DFT results

An O atom (bonded to 1 In and 2 Ga; 2.74 Å from the defect) at an O vacancy (charge 0; the missing O was bonded to 1 In and 2 Ga; nearest metals Ga at 1.9 Å, In at 2.2 Å, Ga at 3.0 Å, In at 3.0 Å and Zn at 3.5 Å) in amorphous-phase InGaZnO<sub>4</sub> was studied in LAK on r²SCAN geometries (remark: such values missed their lab check; a learned potential made the glass; includes a lasting rearrangement of the glass), where its ¹⁷O quadrupole coupling C_Q (eQV_zz/h) equals 4.63 MHz.